At the HSE level, hexagonal delafossite copper scandium oxide shows a computed band gap of 3.77 eV. When CuScO2 (phase not stated) is measured, the optical gap is 3.3 eV.
At the PBE0+D3(BJ) level, rhombohedral ordered Mg$_{0.5}$Zn$_{0.5}$O (space group R$\bar{3}$m) shows a computed band gap of 4.88 eV. Experiment gives Mg0.5Zn0.5O (alloy) a band gap of 4.5 eV (film, metastable solid solution).
At the GGA-PBEsol level, monoclinic ordered Si$_{0.75}$Ge$_{0.25}$O$_2$ (space group C2) (under +2.25% shear between [010] and [001]) shows a computed band gap of 4.75 eV.
At the WC level, LiHg3Ga3Bi (space group P4mm) (on the lattice of LiTl3Ga3Bi) shows a computed band gap of 0.00 eV.